Relaxed structures from a DFT study of these cases:
- tetrakis(ethylmethylamido)hafnium adsorbed on hydroxylated monoclinic HfO2(-111), with 2.3 terminal OH and 2.3 bridging OH per nm²
- the reaction O-H* + Hf(NEtMe)4 → O-Hf(NEtMe)3* + HNEtMe (Hf(NEtMe)4 = tetrakis(ethylmethylamido)hafnium) on hydroxylated monoclinic HfO2(-111), with 2.3 terminal OH and 2.3 bridging OH per nm²
- the reaction Hf(NEtMe)4 → Hf(NEtMe)3* + NEtMe* (with further changes of bonds; Hf(NEtMe)4 = tetrakis(ethylmethylamido)hafnium) on hydroxylated monoclinic HfO2(-111), with 2.3 terminal OH and 2.3 bridging OH per nm²

They can include metastable forms and reference structures, such as a clean host or a free molecule. Learned potentials proposed many of the starting structures, and made any amorphous part.

A slab (C12H44Hf37N4O78), relaxed in r2SCAN+rVV10 with the first 45 atoms held:
175
Lattice="11.8704 0 0 -4.9449 11.0328 0 0 0 35" pbc="T T F"
H 5.751 0.775 6.004
H 0.148 4.439 6
H 6.411 8.122 6.001
O 6.536 0.742 6.556
O 0.933 4.409 6.553
O 7.196 8.091 6.554
H 7.313 2.317 6.789
H 1.708 5.995 6.787
H -3.897 9.674 6.787
O 7.827 3.063 7.194
O 2.221 6.74 7.193
O -3.384 10.418 7.194
O 10.59 0.437 7.717
O 4.985 4.115 7.717
O -0.62 7.793 7.717
O 4.18 0.523 7.891
O -1.425 4.201 7.891
O 4.84 7.878 7.891
O 1.743 1.992 8.309
Hf 9.5 2.307 8.263
O 8.008 5.67 8.308
Hf 3.895 5.984 8.263
O 2.403 9.348 8.307
Hf -1.71 9.662 8.263
Hf 6.26 0.164 8.485
O 8.253 0.694 8.528
Hf 3.756 2.563 8.468
Hf 0.655 3.841 8.484
O 2.648 4.372 8.528
Hf -1.849 6.241 8.467
Hf 6.92 7.519 8.484
O -2.957 8.05 8.527
Hf 4.416 9.918 8.467
Hf 0.508 0.409 8.787
Hf 6.774 4.087 8.787
Hf 1.168 7.764 8.787
O 5.817 2.116 9.188
O 0.213 5.793 9.187
O 6.478 9.47 9.187
O -0.556 2.245 9.378
O 5.71 5.923 9.378
O 0.104 9.6 9.378
O 8.502 3.201 9.728
O 2.897 6.879 9.728
O -2.708 10.556 9.728
O 3.697 2.747 10.429
O -1.905 6.473 10.449
O 4.357 10.107 10.427
O 6.6 0.141 10.785
O 1.006 3.832 10.79
O 7.292 7.504 10.807
O 0.203 0.286 10.938
O 6.481 3.986 10.939
O 0.863 7.664 10.948
Hf 5.491 1.969 11.288
Hf -0.141 5.68 11.336
Hf 6.168 9.323 11.291
Hf -0.269 2.278 11.522
Hf 6.007 5.966 11.531
O -1.391 4.088 11.58
O 4.884 7.774 11.619
Hf 0.385 9.635 11.611
O 4.226 0.41 11.653
O 9.623 1.678 11.663
Hf 8.515 3.492 11.747
O 4.019 5.372 11.663
Hf 2.897 7.183 11.737
O -1.58 9.027 11.697
Hf -2.691 10.829 11.755
Hf 2.758 3.812 11.949
Hf 8.354 0.116 11.957
Hf -2.803 7.449 12.058
O 1.772 1.77 12.334
O 8.055 5.477 12.376
O 2.421 9.158 12.353
O 7.226 1.939 12.497
O 1.626 5.649 12.508
O -3.963 9.297 12.539
O 4.576 3.025 12.821
O 5.201 10.364 12.81
O -1.065 6.634 12.932
O -0.269 2.597 13.539
O 6.006 6.226 13.554
O 0.352 9.85 13.662
O 8.803 3.478 13.883
O 3.168 7.217 13.907
O 2.419 3.693 13.999
O -2.39 10.844 13.982
O 3.077 11.013 14.06
O -3.132 7.366 14.214
Hf 1.449 1.695 14.45
Hf 7.734 5.331 14.488
Hf 2.093 9.026 14.492
O 6.253 8.758 14.688
O 5.609 1.407 14.811
Hf 7.604 1.911 14.778
Hf 4.505 3.262 14.768
Hf 1.99 5.586 14.768
Hf -3.634 9.309 14.817
Hf 5.137 10.575 14.756
O 0.213 0.112 14.922
O 0.011 5.073 14.886
Hf -1.259 3.449 15.036
O 6.534 3.767 15.007
Hf 4.993 7.17 14.978
Hf -1.125 6.858 15.075
O 0.922 7.434 15.127
Hf -0.655 10.952 15.202
O 4.107 5.279 15.331
O 9.685 1.56 15.384
O 3.237 1.783 15.421
O 9.485 5.217 15.525
O 3.934 9.037 15.537
O -1.52 8.954 15.713
O 0.423 2.657 16.068
O 6.644 6.385 16.092
O 1.101 9.991 16.165
H 1.005 3.374 16.454
H 7.167 7.092 16.51
H 1.66 10.72 16.545
O 1.979 4.698 16.626
O 7.435 1.236 16.708
O 7.814 9.011 16.784
H 2.848 4.665 17.035
H 5.412 2.608 17.11
H 6.939 9.243 17.104
H 8.287 1.202 17.151
H 2.067 7.343 17.253
H -3.117 10.875 17.301
N -1.105 6.844 17.441
N 3.935 0.064 17.46
H 2.367 1.51 17.49
H -0.662 4.798 17.55
H -3.13 7.446 17.556
H 9 5.692 17.698
H 0.717 5.847 17.684
C 2.562 0.481 17.789
H 3.257 8.529 17.758
Hf -0.441 8.935 17.851
C 4.851 2.395 18.025
H 3.85 2.825 17.985
C -0.31 5.744 18.006
C -2.477 6.679 17.959
C 2.463 7.863 18.131
H 5.857 0.539 18.21
C 4.83 0.89 18.3
H 3.883 6.288 18.551
N 1.4 8.668 18.715
H 5.401 2.898 18.823
H 2.4 0.408 18.867
H -3.322 9.262 18.879
H -2.495 6.782 19.044
C 3.08 6.826 19.067
H 2.714 10.265 19.171
H 4.52 0.742 19.346
H 2.336 6.098 19.392
C -0.333 5.546 19.517
N -1.383 9.018 19.684
C 1.958 9.624 19.656
H 0.357 4.734 19.762
C -2.821 9.196 19.843
H -1.314 5.264 19.901
H 0.002 6.442 20.038
H 3.519 7.288 19.952
H 1.187 10.274 20.064
H -3.255 8.341 20.384
H -3.078 10.095 20.417
H 2.446 9.134 20.508
H 0.233 8.401 20.856
C -0.798 8.722 20.991
H -1.334 7.864 21.431
H -0.351 10.765 21.587
C -0.843 9.877 21.99
H -1.865 10.152 22.253
H -0.331 9.594 22.912

A slab (C12H44Hf37N4O78), relaxed in r2SCAN+rVV10 with the first 45 atoms held:
175
Lattice="11.8704 0 0 -4.9449 11.0328 0 0 0 35" pbc="T T F"
H 5.751 0.775 6.004
H 0.148 4.439 6
H 6.411 8.122 6.001
O 6.536 0.742 6.556
O 0.933 4.409 6.553
O 7.196 8.091 6.554
H 7.313 2.317 6.789
H 1.708 5.995 6.787
H -3.897 9.674 6.787
O 7.827 3.063 7.194
O 2.221 6.74 7.193
O -3.384 10.418 7.194
O 10.59 0.437 7.717
O 4.985 4.115 7.717
O -0.62 7.793 7.717
O 4.18 0.523 7.891
O -1.425 4.201 7.891
O 4.84 7.878 7.891
O 1.743 1.992 8.309
Hf 9.5 2.307 8.263
O 8.008 5.67 8.308
Hf 3.895 5.984 8.263
O 2.403 9.348 8.307
Hf -1.71 9.662 8.263
Hf 6.26 0.164 8.485
O 8.253 0.694 8.528
Hf 3.756 2.563 8.468
Hf 0.655 3.841 8.484
O 2.648 4.372 8.528
Hf -1.849 6.241 8.467
Hf 6.92 7.519 8.484
O -2.957 8.05 8.527
Hf 4.416 9.918 8.467
Hf 0.508 0.409 8.787
Hf 6.774 4.087 8.787
Hf 1.168 7.764 8.787
O 5.817 2.116 9.188
O 0.213 5.793 9.187
O 6.478 9.47 9.187
O -0.556 2.245 9.378
O 5.71 5.923 9.378
O 0.104 9.6 9.378
O 8.502 3.201 9.728
O 2.897 6.879 9.728
O -2.708 10.556 9.728
O 3.695 2.742 10.429
O -1.905 6.469 10.45
O 4.358 10.107 10.428
O 6.601 0.14 10.785
O 1.004 3.831 10.789
O 7.289 7.504 10.809
O 0.203 0.286 10.937
O 6.481 3.987 10.939
O 0.865 7.662 10.948
Hf 5.492 1.967 11.285
Hf -0.139 5.679 11.334
Hf 6.165 9.324 11.296
Hf -0.27 2.276 11.519
Hf 6.005 5.967 11.536
O -1.391 4.09 11.588
O 4.882 7.773 11.622
Hf 0.386 9.633 11.61
O 4.229 0.409 11.662
O 9.62 1.683 11.659
Hf 8.513 3.497 11.746
O 4.014 5.369 11.655
Hf 2.898 7.179 11.738
O -1.578 9.027 11.691
Hf -2.69 10.828 11.754
Hf 2.755 3.809 11.948
Hf 8.358 0.119 11.959
Hf -2.803 7.451 12.056
O 1.774 1.767 12.337
O 8.049 5.482 12.381
O 2.425 9.156 12.354
O 7.224 1.94 12.495
O 1.624 5.645 12.515
O -3.956 9.297 12.53
O 4.576 3.026 12.815
O 5.202 10.378 12.812
O -1.051 6.646 12.93
O -0.266 2.587 13.534
O 5.98 6.202 13.561
O 0.349 9.836 13.662
O 8.79 3.481 13.879
O 3.16 7.211 13.909
O 2.419 3.684 13.999
O -2.398 10.838 13.987
O 3.074 11.013 14.06
O -3.133 7.361 14.204
Hf 1.448 1.692 14.457
Hf 7.719 5.342 14.497
Hf 2.107 9.027 14.486
O 6.245 8.742 14.621
O 5.602 1.414 14.809
Hf 7.598 1.92 14.765
Hf 4.504 3.261 14.757
Hf 1.99 5.58 14.777
Hf -3.66 9.296 14.82
Hf 5.142 10.567 14.766
O 0.215 0.104 14.927
O 0.012 5.068 14.868
Hf -1.263 3.44 15.02
O 6.526 3.772 15.024
Hf 4.985 7.169 14.996
Hf -1.118 6.842 15.061
O 0.94 7.448 15.197
Hf -0.663 10.944 15.188
O 4.085 5.267 15.345
O 9.682 1.561 15.368
O 3.24 1.782 15.448
O 9.487 5.21 15.517
O 3.933 9.039 15.532
O -1.496 8.939 15.704
O 0.4 2.648 16.066
O 6.634 6.409 16.09
O 1.13 10.067 16.132
H 0.992 3.376 16.441
H 7.067 7.212 16.475
H 1.698 10.811 16.488
O 1.927 4.636 16.614
O 7.453 1.256 16.699
O 7.634 8.855 16.729
H 2.78 4.55 17.047
H -3.04 6.985 17.02
H 8.312 1.2 17.126
H -3.083 10.759 17.105
H 2.53 6.822 17.254
N -0.985 6.836 17.384
H 2.368 1.36 17.506
H -3.618 8.873 17.461
N -0.987 10.996 17.467
C 2.549 0.304 17.724
H 4.484 1.992 17.658
H 3.764 7.984 17.731
Hf -0.123 8.846 17.695
H 9.127 4.613 17.84
H 5.809 0.889 17.895
H 0.878 5.998 17.864
C -2.392 6.77 17.862
H -0.427 4.861 17.961
C 4.756 1.026 18.121
C 2.842 7.481 18.069
C -0.157 5.907 18.154
N 1.816 8.476 18.3
H 3.154 10.121 18.264
C 8.993 5.472 18.497
H -2.571 7.556 18.602
H 7.921 5.573 18.682
H 2.255 0.141 18.76
C 2.394 9.658 18.915
H 3.995 5.925 19.036
H 1.631 10.413 19.128
H -0.246 6.093 19.229
C 3.182 6.615 19.281
H 9.482 5.268 19.449
H -2.713 9.43 19.355
C 4.579 1.17 19.629
H 2.318 6.033 19.605
N -0.721 8.809 19.693
H 3.576 1.499 19.903
H 2.871 9.438 19.88
H 5.282 1.922 19.996
H 4.781 0.229 20.143
H 3.515 7.226 20.123
C -2.039 9.179 20.173
H 1.087 8.152 20.465
H -2.522 8.365 20.728
C 0.131 8.503 20.844
H -2.008 10.054 20.845
H -0.721 6.55 21.293
H 0.327 9.427 21.42
C -0.415 7.459 21.818
H -1.268 7.818 22.395
H 0.368 7.188 22.529

A slab (C12H44Hf37N4O78), relaxed in r2SCAN+rVV10 with the first 45 atoms held:
175
Lattice="11.8704 0 0 -4.9449 11.0328 0 0 0 35" pbc="T T F"
H 5.751 0.775 6.004
H 0.148 4.439 6
H 6.411 8.122 6.001
O 6.536 0.742 6.556
O 0.933 4.409 6.553
O 7.196 8.091 6.554
H 7.313 2.317 6.789
H 1.708 5.995 6.787
H -3.897 9.674 6.787
O 7.827 3.063 7.194
O 2.221 6.74 7.193
O -3.384 10.418 7.194
O 10.59 0.437 7.717
O 4.985 4.115 7.717
O -0.62 7.793 7.717
O 4.18 0.523 7.891
O -1.425 4.201 7.891
O 4.84 7.878 7.891
O 1.743 1.992 8.309
Hf 9.5 2.307 8.263
O 8.008 5.67 8.308
Hf 3.895 5.984 8.263
O 2.403 9.348 8.307
Hf -1.71 9.662 8.263
Hf 6.26 0.164 8.485
O 8.253 0.694 8.528
Hf 3.756 2.563 8.468
Hf 0.655 3.841 8.484
O 2.648 4.372 8.528
Hf -1.849 6.241 8.467
Hf 6.92 7.519 8.484
O -2.957 8.05 8.527
Hf 4.416 9.918 8.467
Hf 0.508 0.409 8.787
Hf 6.774 4.087 8.787
Hf 1.168 7.764 8.787
O 5.817 2.116 9.188
O 0.213 5.793 9.187
O 6.478 9.47 9.187
O -0.556 2.245 9.378
O 5.71 5.923 9.378
O 0.104 9.6 9.378
O 8.502 3.201 9.728
O 2.897 6.879 9.728
O -2.708 10.556 9.728
O 3.697 2.775 10.438
O -1.902 6.441 10.432
O 4.359 10.108 10.435
O 6.61 0.145 10.782
O 1.012 3.826 10.791
O 7.271 7.513 10.802
O 0.21 0.298 10.939
O 6.465 3.98 10.946
O 0.863 7.651 10.938
Hf 5.487 1.986 11.298
Hf -0.108 5.652 11.296
Hf 6.149 9.33 11.295
Hf -0.267 2.278 11.547
Hf 0.387 9.631 11.533
O 4.22 0.417 11.606
O -1.377 4.087 11.621
Hf 5.989 5.965 11.603
O 4.884 7.769 11.63
O 9.626 1.672 11.656
Hf 8.512 3.48 11.735
O 4.023 5.356 11.693
O -1.595 9.042 11.668
Hf -2.698 10.861 11.745
Hf 2.913 7.165 11.763
Hf 8.358 0.119 11.973
Hf 2.759 3.793 11.998
Hf -2.842 7.473 11.975
O 8.053 5.464 12.321
O 2.421 9.142 12.347
O 1.77 1.801 12.357
O 7.229 1.948 12.49
O 1.637 5.626 12.511
O -3.98 9.314 12.533
O -1.045 6.692 12.836
O 5.225 10.367 12.847
O 4.549 2.998 12.867
O -0.291 2.509 13.581
O 6.005 6.222 13.638
O 0.358 9.896 13.563
O 8.801 3.477 13.893
O -2.413 10.882 13.904
O 8.016 0.001 14.047
O 3.203 7.193 13.961
O 2.427 3.655 14.1
O -3.175 7.339 14.064
Hf 7.742 5.304 14.422
Hf 1.464 1.68 14.514
Hf 2.101 9.029 14.477
O 0.001 5.058 14.718
Hf -3.619 9.285 14.749
O 5.592 1.39 14.772
Hf 7.59 1.908 14.795
Hf 4.487 3.211 14.841
Hf 1.993 5.602 14.813
Hf -1.108 6.874 14.802
O 6.269 8.739 14.831
Hf 5.151 10.585 14.803
O 0.261 0.076 15.043
Hf -1.26 3.47 15.042
O 6.517 3.755 15.016
O 0.892 7.444 15.006
Hf -0.61 10.824 15.033
Hf 4.967 7.205 15.229
O 9.663 1.556 15.411
O 4.067 5.24 15.429
O -1.579 8.943 15.41
O -2.332 5.317 15.457
O 3.882 9.078 15.453
O 3.247 1.643 15.569
O 0.416 2.707 16.098
O 6.911 6.326 16.107
H 7.471 7.164 16.119
O 1.064 10.056 16.092
H 0.925 3.466 16.497
H 1.593 10.799 16.486
O 7.339 1.296 16.732
O 1.643 4.993 16.732
O 8.059 8.495 16.749
H -2.896 8.472 17.057
H 8.16 1.242 17.231
H 2.386 4.996 17.339
H 5.913 9.614 17.323
H 5.103 2.305 17.418
H 4.283 3.91 17.425
H 6.742 4.083 17.405
H -1.077 6.83 17.405
H 2.97 7.413 17.457
N 5.086 7.679 17.518
H 4.153 9.603 17.646
H 8.755 3.941 17.697
H -1.427 4.451 17.713
C 5.107 9.11 17.869
C 4.905 3.212 17.997
H 3.933 6.008 17.958
C 3.842 7.091 18.061
C 9.483 4.537 18.261
N 9.074 5.929 18.313
Hf 7.094 6.682 18.323
C 6.24 3.857 18.352
C -1.641 6.78 18.373
H -1.903 7.806 18.648
H -4.231 9.914 18.756
H 4.329 2.903 18.871
H 6.863 3.1 18.854
H 5.319 9.257 18.931
H -0.888 6.436 19.097
N 6.18 5.066 19.16
C 3.525 7.418 19.517
H 10.015 2.872 19.554
C 9.667 3.905 19.638
H 3.23 8.459 19.647
N 7.49 8.079 19.756
C -4.101 9.498 19.754
H 2.696 6.794 19.86
H -3.061 9.691 20.066
H 8.718 3.913 20.18
H -1.473 4.462 20.229
H 4.389 7.226 20.155
H 7.122 10.063 20.438
H 4.579 4.568 20.466
C 5.65 4.813 20.482
H 7.863 6.35 20.873
H 6.17 3.97 20.964
C 7.945 7.438 20.986
H 5.767 5.687 21.123
H -2.848 7.634 21.129
H 6.11 7.73 22.105
C 7.185 7.872 22.236
H 7.356 8.927 22.458
H 7.509 7.293 23.103

A slab (C12H44Hf37N4O78), relaxed in r2SCAN+rVV10 with the first 45 atoms held:
175
Lattice="11.8704 0 0 -4.9449 11.0328 0 0 0 35" pbc="T T F"
H 5.751 0.775 6.004
H 0.148 4.439 6
H 6.411 8.122 6.001
O 6.536 0.742 6.556
O 0.933 4.409 6.553
O 7.196 8.091 6.554
H 7.313 2.317 6.789
H 1.708 5.995 6.787
H -3.897 9.674 6.787
O 7.827 3.063 7.194
O 2.221 6.74 7.193
O -3.384 10.418 7.194
O 10.59 0.437 7.717
O 4.985 4.115 7.717
O -0.62 7.793 7.717
O 4.18 0.523 7.891
O -1.425 4.201 7.891
O 4.84 7.878 7.891
O 1.743 1.992 8.309
Hf 9.5 2.307 8.263
O 8.008 5.67 8.308
Hf 3.895 5.984 8.263
O 2.403 9.348 8.307
Hf -1.71 9.662 8.263
Hf 6.26 0.164 8.485
O 8.253 0.694 8.528
Hf 3.756 2.563 8.468
Hf 0.655 3.841 8.484
O 2.648 4.372 8.528
Hf -1.849 6.241 8.467
Hf 6.92 7.519 8.484
O -2.957 8.05 8.527
Hf 4.416 9.918 8.467
Hf 0.508 0.409 8.787
Hf 6.774 4.087 8.787
Hf 1.168 7.764 8.787
O 5.817 2.116 9.188
O 0.213 5.793 9.187
O 6.478 9.47 9.187
O -0.556 2.245 9.378
O 5.71 5.923 9.378
O 0.104 9.6 9.378
O 8.502 3.201 9.728
O 2.897 6.879 9.728
O -2.708 10.556 9.728
O 3.699 2.768 10.434
O -1.906 6.445 10.433
O 4.361 10.126 10.435
O 6.614 0.147 10.791
O 1.009 3.825 10.784
O 7.275 7.508 10.787
O 0.205 0.298 10.94
O 6.47 3.977 10.939
O 0.864 7.656 10.94
Hf 5.493 1.977 11.296
Hf -0.111 5.653 11.293
Hf 6.147 9.334 11.295
Hf -0.268 2.278 11.546
Hf 6 5.957 11.546
O 4.223 0.413 11.609
O -1.382 4.09 11.609
O 4.884 7.768 11.608
Hf 0.391 9.633 11.557
O 9.628 1.68 11.688
O 4.025 5.359 11.683
O -1.588 9.036 11.684
Hf -2.695 10.854 11.749
Hf 8.511 3.497 11.754
Hf 2.906 7.173 11.753
Hf 8.361 0.117 11.991
Hf 2.756 3.799 11.983
Hf -2.848 7.467 11.984
O 1.771 1.795 12.352
O 8.031 5.472 12.353
O 2.431 9.149 12.356
O 7.236 1.952 12.506
O 1.63 5.628 12.5
O -3.977 9.308 12.513
O 4.548 3 12.845
O -1.056 6.675 12.845
O 5.206 10.341 12.857
O -0.272 2.557 13.574
O 5.996 6.247 13.578
O 0.382 9.902 13.587
O 8.808 3.53 13.924
O 3.203 7.191 13.921
O -2.392 10.885 13.924
O 2.424 3.666 14.077
O -3.18 7.337 14.082
O 3.088 11.021 14.086
Hf 1.476 1.691 14.503
Hf 7.736 5.367 14.523
Hf 2.13 9.032 14.506
O 5.596 1.389 14.763
Hf 7.591 1.929 14.807
Hf 4.496 3.213 14.807
O -0.005 5.066 14.754
Hf 1.989 5.604 14.809
Hf -1.106 6.885 14.807
O 6.271 8.766 14.819
Hf -3.621 9.294 14.756
Hf 5.148 10.575 14.824
O 0.243 0.11 14.942
Hf -1.259 3.47 15.037
O 6.508 3.762 14.983
Hf 5.012 7.141 15.049
O 0.906 7.446 15.006
Hf -0.598 10.83 15.074
O 9.667 1.575 15.409
O 4.052 5.239 15.413
O -1.529 8.901 15.368
O 3.259 1.681 15.567
O -2.341 5.342 15.588
O 3.916 9.016 15.554
O 0.416 2.703 16.11
O 6.667 6.339 16.053
O 1.113 10.06 16.095
H 0.933 3.452 16.51
H 1.62 10.805 16.51
O 7.32 1.365 16.747
O 1.705 5.017 16.743
O -3.705 8.944 16.795
H 6.942 6.603 17.015
H -2.741 8.905 16.989
H 5.998 9.911 17.14
H 8.121 1.326 17.278
H 2.51 4.963 17.266
H -1.022 10.701 17.475
H 11.137 0.58 17.611
H 4.774 7.813 17.635
H 2.256 0.064 17.993
H 7.691 4.748 18.049
C 5.86 10.626 17.961
H 5.465 5.403 18.181
H 4.778 10.679 18.173
C -1.754 10.639 18.325
H 8.991 5.843 18.514
H -0.856 6.726 18.466
H 0.121 8.992 18.483
N 7.057 6.69 18.619
C 4.661 7.345 18.624
H 3.643 6.958 18.691
C 7.966 5.551 18.75
N -1.929 9.281 18.766
C 5.682 6.248 18.855
Hf 7.934 8.607 19.012
H 3.635 0.26 19.093
N 6.587 10.144 19.122
C -0.656 8.742 19.222
H 4.772 8.163 19.339
H -0.329 1.889 19.376
C -0.678 7.238 19.417
H 7.957 5.122 19.762
H 0.281 6.885 19.797
H 5.57 5.855 19.878
H -1.456 6.944 20.127
H 1.095 1.239 20.191
C 0.007 1.319 20.245
H -0.347 9.228 20.164
C 6.301 10.962 20.295
H 10.154 0.031 20.412
N -3.693 8.298 21.031
H -0.251 1.891 21.139
H 7.155 6.488 21.197
H -2.355 9.903 21.235
H 6.664 10.433 21.178
C 7.487 7.304 21.842
H 5.528 8.222 21.887
C -2.854 9.153 21.852
H -2.078 8.572 22.375
H 8.193 6.862 22.564
C 6.273 7.848 22.593
H -3.424 9.692 22.621
H 5.809 7.065 23.198
H 6.543 8.667 23.262

A slab (C12H44Hf37N4O78), relaxed in r2SCAN+rVV10 with the first 45 atoms held:
175
Lattice="11.8704 0 0 -4.9449 11.0328 0 0 0 35" pbc="T T F"
H 5.751 0.775 6.004
H 0.148 4.439 6
H 6.411 8.122 6.001
O 6.536 0.742 6.556
O 0.933 4.409 6.553
O 7.196 8.091 6.554
H 7.313 2.317 6.789
H 1.708 5.995 6.787
H -3.897 9.674 6.787
O 7.827 3.063 7.194
O 2.221 6.74 7.193
O -3.384 10.418 7.194
O 10.59 0.437 7.717
O 4.985 4.115 7.717
O -0.62 7.793 7.717
O 4.18 0.523 7.891
O -1.425 4.201 7.891
O 4.84 7.878 7.891
O 1.743 1.992 8.309
Hf 9.5 2.307 8.263
O 8.008 5.67 8.308
Hf 3.895 5.984 8.263
O 2.403 9.348 8.307
Hf -1.71 9.662 8.263
Hf 6.26 0.164 8.485
O 8.253 0.694 8.528
Hf 3.756 2.563 8.468
Hf 0.655 3.841 8.484
O 2.648 4.372 8.528
Hf -1.849 6.241 8.467
Hf 6.92 7.519 8.484
O -2.957 8.05 8.527
Hf 4.416 9.918 8.467
Hf 0.508 0.409 8.787
Hf 6.774 4.087 8.787
Hf 1.168 7.764 8.787
O 5.817 2.116 9.188
O 0.213 5.793 9.187
O 6.478 9.47 9.187
O -0.556 2.245 9.378
O 5.71 5.923 9.378
O 0.104 9.6 9.378
O 8.502 3.201 9.728
O 2.897 6.879 9.728
O -2.708 10.556 9.728
O 3.694 2.742 10.43
O 4.356 10.104 10.425
O -1.904 6.469 10.45
O 6.598 0.143 10.786
O 1.005 3.834 10.793
O 7.291 7.503 10.808
O 0.202 0.286 10.935
O 6.48 3.987 10.939
O 0.864 7.66 10.949
Hf 5.489 1.97 11.288
Hf -0.137 5.68 11.336
Hf 6.167 9.322 11.291
Hf -0.271 2.278 11.524
Hf 6.006 5.965 11.539
O -1.389 4.091 11.584
O 4.884 7.772 11.621
Hf 0.385 9.633 11.611
O 4.226 0.408 11.659
O 9.619 1.685 11.659
Hf 8.515 3.5 11.745
O 4.015 5.369 11.66
Hf 2.9 7.18 11.737
O -1.579 9.025 11.694
Hf -2.691 10.829 11.754
Hf 8.356 0.12 11.95
Hf 2.757 3.807 11.952
Hf -2.803 7.447 12.054
O 1.765 1.766 12.336
O 2.429 9.156 12.348
O 8.05 5.48 12.377
O 7.226 1.947 12.497
O 1.626 5.647 12.523
O -3.96 9.296 12.534
O 4.571 3.022 12.82
O 5.205 10.384 12.796
O -1.056 6.639 12.934
O -0.278 2.589 13.544
O 5.993 6.207 13.562
O 0.359 9.838 13.658
O 8.801 3.495 13.886
O 3.167 7.216 13.911
O 2.411 3.676 13.999
O -2.404 10.84 13.98
O 3.075 11.015 14.048
O -3.144 7.352 14.202
Hf 1.442 1.684 14.456
Hf 7.726 5.337 14.498
Hf 2.11 9.027 14.485
O 6.234 8.747 14.62
Hf 5.134 10.578 14.743
O 5.598 1.403 14.793
Hf 7.594 1.923 14.754
Hf 4.493 3.247 14.769
Hf 1.997 5.58 14.771
Hf -3.652 9.292 14.8
O 0.208 0.096 14.941
O 0.015 5.071 14.888
Hf -1.264 3.45 15.042
O 6.525 3.765 15.012
Hf 4.988 7.168 14.994
Hf -1.123 6.858 15.067
O 0.948 7.446 15.194
Hf -0.66 10.935 15.195
O 4.098 5.258 15.316
O 9.667 1.564 15.377
O 3.226 1.761 15.446
O 3.941 9.052 15.534
O 9.478 5.232 15.556
O -1.496 8.927 15.652
O 0.396 2.631 16.074
O 6.647 6.404 16.096
O 1.152 10.064 16.13
H 1.007 3.335 16.449
H 7.15 7.148 16.494
H 1.706 10.837 16.469
O 1.978 4.591 16.594
O 7.414 1.241 16.689
O 7.726 8.919 16.747
H 2.838 4.556 17.02
H 8.274 1.174 17.115
H 5.297 2.613 17.148
H 3.289 7.31 17.135
H 6.893 9.249 17.09
H 2.271 1.15 17.398
N -0.971 6.858 17.422
H -2.977 10.44 17.431
H 0.388 5.259 17.455
N -0.921 10.962 17.467
H 8.849 6.349 17.59
H 1.881 6.456 17.746
Hf -0.035 8.839 17.715
C 2.615 0.197 17.805
H -1.276 4.832 17.819
H -2.695 8.066 17.756
C 4.725 2.339 18.041
H 3.688 2.667 17.958
C -0.489 5.587 17.997
C -2.309 7.078 17.995
C 2.608 7.213 18.02
H 3.668 9.619 17.982
H 5.892 0.585 18.206
C 4.838 0.836 18.306
N 1.925 8.455 18.253
C 2.826 9.503 18.685
H 2.313 10.463 18.748
H 2.482 0.25 18.889
H 5.193 2.883 18.864
H 3.87 5.697 18.893
H -2.297 6.968 19.08
C 3.465 6.675 19.167
H 4.56 0.649 19.351
H 4.314 7.325 19.387
C -0.156 5.587 19.486
H -2.584 9.273 19.479
H 0.609 6.327 19.717
N -0.499 8.977 19.728
H 3.245 9.311 19.682
H 0.229 4.601 19.758
H -1.017 5.793 20.124
H 2.877 6.557 20.079
C -1.826 9.254 20.258
H 1.329 8.329 20.488
H -1.884 10.213 20.791
C 0.412 8.783 20.855
H -2.119 8.474 20.979
H 1.262 10.777 20.968
H -0.042 8.066 21.559
C 0.763 10.058 21.621
H -0.118 10.542 22.046
H 1.439 9.826 22.448
